Computed values

## Cd2Hg2STe3 [Pmm2], As substituting for Te (site 1 of 3), 1 in 12
PBEsol results
ΔE_sub: 1.05 eV

## orthorhombic La-Ni-Au-Sn compound LaNiAuSn2 [Cmme, no. 67], arsenic dopant on a tin site (As_{Sn}) (5-fold site), on 1 of 12 sublattice sites
PET-MAD-S 1.6 (machine-learned potential) results
ΔE_sub: -0.37 eV

## trigonal discandium carbide [P-3m1, no. 164], cadmium dopant on a scandium site (Cd_{Sc}), on 1 of 18 sublattice sites
HSE06 results
ΔE_sub: 1.41 eV

## hexagonal NaH3PNO3 [P63, no. 173], strontium dopant on a sodium site (Sr_{Na}), on 1 of 6 sublattice sites
PBEsol+D3(BJ) results
remark: doubtful: it includes the strain energy of another functional's geometry
ΔE_sub: 1.01 eV